Computed values

Task: estimate the RPBE//rev-vdW-DF2 result for the reaction Ru(EtCp)(dmpd)* → Ru(cyclo[C(CHCH3)CHCHCHCH])(dmpd)* + H* on Ru(0001) precovered with 7.5 O per nm² (1.59 nm² cell, dmpd: 2,4-dimethylpentadienyl) (remark: the barrier may be too high, as the path starts above the reactants' lowest state; the reactant is unbound in this method, so this means little).
Answer: energy barrier for the surface reaction from the adsorbed initial state 1.10 eV